Computed values

| Crystal | Space group | Theory | Result |
|---|---|---|---|
| Mg<sub>3</sub>FeRh<sub>4</sub> | Pmmm, No. 47 | DFT-r2SCAN | mean Bader charge (Mg) 1.59 e; mean Bader charge (Fe) 0.64 e; mean Bader charge (Rh) -1.35 e |
| FePd3Pt2 | P21/m | DFT-r2SCAN | mean Bader charge (Fe) 0.87 e; mean Bader charge (Pd) -0.05 e; mean Bader charge (Pt) -0.35 e |
| Ni<sub>2</sub>Co<sub>3</sub>O<sub>8</sub> | P-1, No. 2 | r2SCAN+U | mean Bader charge (Ni) 1.42 e; mean Bader charge (Co) 1.60 e; mean Bader charge (O) -0.96 e |
| Nb<sub>4</sub>C<sub>2</sub>SbP | P-6m2, No. 187 | DFT-r2SCAN | mean Bader charge (Nb) 1.45 e; mean Bader charge (C) -1.87 e; mean Bader charge (Sb) -0.79 e; mean Bader charge (P) -1.28 e |
| Ti<sub>4</sub>W<sub>2</sub>C<sub>3</sub>P<sub>3</sub> | C2/c, No. 15 | DFT-r2SCAN | mean Bader charge (Ti) 1.61 e; mean Bader charge (W) 1.35 e; mean Bader charge (C) -1.82 e; mean Bader charge (P) -1.22 e |
| Sr<sub>2</sub>Au<sub>3</sub>Ga | Fmmm, No. 69 | DFT-r2SCAN | mean Bader charge (Sr) 1.44 e; mean Bader charge (Au) -0.97 e; mean Bader charge (Ga) 0.02 e |
| RhZr2Te4 | C2/m | r2SCAN+rVV10 | mean Bader charge (Rh) -0.19 e; mean Bader charge (Zr) 1.60 e; mean Bader charge (Te) -0.75 e |
| K<sub>4</sub>Ce<sub>3</sub>PaS<sub>8</sub> | R-3m, No. 166 | r2SCAN+rVV10 | mean Bader charge (K) 0.80 e; mean Bader charge (Ce) 1.82 e; mean Bader charge (Pa) 2.15 e; mean Bader charge (S) -1.35 e |
| YScRuO<sub>6</sub> | P-31c, No. 163 | DFT-r2SCAN | mean Bader charge (Y) 2.32 e; mean Bader charge (Sc) 2.10 e; mean Bader charge (Ru) 2.27 e; mean Bader charge (O) -1.12 e |
| V<sub>6</sub>MoAl | Pm-3, No. 200 | DFT-r2SCAN | mean Bader charge (V) 0.30 e; mean Bader charge (Mo) -1.40 e; mean Bader charge (Al) -0.37 e |
| La2AgInS5 | Cmc21 | DFT-r2SCAN | mean Bader charge (Ag) 0.40 e; mean Bader charge (La) 1.95 e; mean Bader charge (In) 1.37 e; mean Bader charge (S) -1.13 e |
| CaAg<sub>2</sub>Ga<sub>5</sub> | Immm, No. 71 | DFT-r2SCAN | mean Bader charge (Ca) 1.42 e; mean Bader charge (Ag) -0.53 e; mean Bader charge (Ga) -0.07 e |